We ran r2SCAN's bands fitted to HSE06's (with spin-orbit coupling) on Na2ZnSiO4 (space group Pc) (temperature: 600, bands: hse06, carriers: electrons, doping: 19) and found that its band gap of the bands used, in HSE06 with spin-orbit coupling is 5.11 eV.